Computed values

ScNbCu (P4/nmm)
functional: r²SCAN
volume: 17.4 Å³ per atom